DFT results

Compound  Symmetry  Method  Result
CdGaSbTe  R3m  MVS  computed smallest direct gap 1.450 eV
Ba<sub>3</sub>Ti<sub>2</sub>SnO<sub>9</sub>  P-3m1  rigid-ion Morse (force field)  lowest optical phonon at the zone centre (negative if imaginary) 116.6 cm⁻¹